PSG with a 1:8 P:Si atomic ratio (modeled as Si32P4O74), reaction P-O + H2S → P-SH + H-O of one molecule with one P-O bond, one selected 1.59 Å bond with a low TS and a low product, the attacked P bonded to 4 O, the leaving O bonded to 1 P and 1 Si at 136° to the bond; r2SCAN+rVV10 (remark: the glass is a bond-switching model; other bonds change too; the highest of 2 saddles; rough, as the saddle's unstable mode wasn't resolved; a higher saddle may lie on the way); ΔE_ZPE at the TS (vs. free gas + empty glass) 0.12 eV
amorphous Si2N2O with 1.7 NH2, 3.4 OH and 3.4 NH per nm², etch step (*NH)(*O)SiF2 + HF(g) + NH3(g) → (*NH)SiF3 + *OH + NH3(g) (HF breaking the Si-O back bond, with NH3 as the proton's relay; once the site has reacted with 1 HF), at the Si that starts bonded to F at 1.58, F at 1.60, O at 1.62 and N at 1.68 Å, whose 1.62 Å bond breaks, 1.18 nm² cell; r2SCAN+rVV10 (remark: one patch of a glass that a learned potential made; one site of one small amorphous model; the surface is metastable, as it has a lower form); ZPE correction to ETS (referenced to the separated reactants) 0.24 eV
InGaZnO4 (amorphous), reaction In-O + H2 → In-H + H-O of one molecule with one In-O bond, site: one bond selected for low TS energy, length: 2.2 Å, attacked In neighbours: 5 O, leaving O neighbours: 2 Zn + 2 In, angles to the bond at O: 103°, 104°, 105°; r2SCAN+rVV10 (remark: a learned potential made the glass; other bonds change too; reducing the cations instead may be far more favourable; rough, as the saddle's unstable mode wasn't resolved; includes a lasting rearrangement of the glass); ΔE_ZPE at the TS (vs. free gas + empty glass) 0.15 eV
glassy SiO_x at x = 1.75 (Si40O70 structural model), reaction Si-O + HBr → Si-Br + H-O of one molecule with one Si-O bond, single bond of length 1.65 Å chosen for a low saddle-point energy, nearest neighbours 3 O and 1 Si for the attacked Si and 2 Si for the leaving O, angle at the latter 135°; r2SCAN+rVV10 (remark: the glass is a bond-switching model; rough, as the saddle's unstable mode wasn't resolved); ΔE_ZPE at the TS (vs. free gas + empty glass) 0.12 eV